Calculated properties

Within HSE06, GaAl4PAs4 (Imm2) is found to have a volume of 22.4 Å³/atom.
Within r²SCAN, the neutral Ni vacancy in SrMnNiGe2 (I-4m2) (25-atom supercell) is found to have a density of states within about 0.4 eV of the Fermi level of 0.487 states/eV per atom, a spin polarisation near the Fermi level of 20.72 %, a net spin moment of the cell of 16.69 μB and a largest spin moment on one atom of 3.662 μB.
Within HISS, a Ge-for-Pb substitution (site 2 of 2) in AcFePb2O6 (R3) (1 in every 6 substituted) is found to have a theoretical widest gap near the Fermi level of 2.056 eV, a theoretical gap between filled and empty levels of 2.056 eV, a net spin moment of the cell of 15 μB and a largest spin moment on one atom of 4.276 μB.
Within r2SCAN+D3(BJ), the (11-20) face of MgV4AlC2 (P-6m2) (5.8 Å thick film) is found to have a surface energy of 3.12 J/m2.
Within HSE06, the (100) surface of GaBi2 (I4/mmm) (9.3 Å film) (remark: doubtful: it includes the strain energy of another functional's geometry) is found to have a surface energy of 0.38 J/m2.
Within PBEsol, the (10-10) face of TiCu3 (P63/mmc) (9.2 Å thick film) is found to have a surface energy of 1.73 J/m2.
A Be-for-Al substitution in zinc aluminate spinel (Fd-3m) (1 in every 8 substituted) was studied in HSE06, where its theoretical widest gap near the Fermi level equals 5.427 eV, its theoretical gap between filled and empty levels equals 0.000 eV, its net spin moment of the cell equals 1 μB and its largest spin moment on one atom equals 0.175 μB.
The (100) face of MnCo5Ga2 (I4/mmm) (8.0 Å thick film) was studied in PBEsol, where its mean distance to the nearest neighbour equals 2.372 Å, its distance between the film's outermost nuclei equals 6.490 Å and its shortest distance between two atoms equals 2.297 Å.